r2SCAN+rVV10 gives PdCuF4 [P2_1/c] (at 300 K) a frequency below which heat is carried in 100 nm grains (50%) of 72 cm-1 and a frequency below which heat is carried in 100 nm grains (90%) of 299 cm-1.

r²SCAN gives calcium aluminum pentahydride [P2_1/c] (at 300 K) a frequency below which heat is carried in 100 nm grains (50%) of 88 cm-1 and a frequency below which heat is carried in 100 nm grains (90%) of 170 cm-1.

r²SCAN gives LuBi2O4I [P4/mmm] (at 300 K) a frequency below which heat is carried in 100 nm grains (50%) of 73 cm-1 and a frequency below which heat is carried in 100 nm grains (90%) of 313 cm-1.

r²SCAN gives YBiMg2O6 [R3] (at 600 K) a frequency below which heat is carried in 100 nm grains (50%) of 76 cm-1 and a frequency below which heat is carried in 100 nm grains (90%) of 155 cm-1.

r²SCAN gives SrSi2B2O8 [Pnma] (at 600 K) a frequency below which heat is carried in 100 nm grains (50%) of 85 cm-1 and a frequency below which heat is carried in 100 nm grains (90%) of 469 cm-1.

r2SCAN+rVV10 predicts that Cs2IrOCl5 [Cmcm] (at 300 K) has a frequency below which heat is carried in 100 nm grains (50%) of 23 cm-1 and a frequency below which heat is carried in 100 nm grains (90%) of 66 cm-1.

r2SCAN+rVV10 gives In2SrAs2 [P6_3/mmc] (at 600 K) a frequency below which heat is carried in 100 nm grains (50%) of 57 cm-1 and a frequency below which heat is carried in 100 nm grains (90%) of 120 cm-1.

r2SCAN+rVV10 gives tungsten difluoride dioxide [Cmcm] (at 300 K) a frequency below which heat is carried in 100 nm grains (50%) of 109 cm-1 and a frequency below which heat is carried in 100 nm grains (90%) of 376 cm-1.

r²SCAN predicts that TiPdTeO6 [P-31c] (at 600 K) has a frequency below which heat is carried in 100 nm grains (50%) of 75 cm-1 and a frequency below which heat is carried in 100 nm grains (90%) of 225 cm-1.

r²SCAN gives VRuSrO6 [P3] (at 300 K) a frequency below which heat is carried in 100 nm grains (50%) of 70 cm-1 and a frequency below which heat is carried in 100 nm grains (90%) of 182 cm-1.

r²SCAN predicts that ErPtSb [F-43m] (at 300 K) has a frequency below which heat is carried in 100 nm grains (50%) of 71 cm-1 and a frequency below which heat is carried in 100 nm grains (90%) of 134 cm-1.

r²SCAN gives MoTaBa2N5 [Cmc2_1] (at 300 K) a frequency below which heat is carried in 100 nm grains (50%) of 80 cm-1 and a frequency below which heat is carried in 100 nm grains (90%) of 208 cm-1.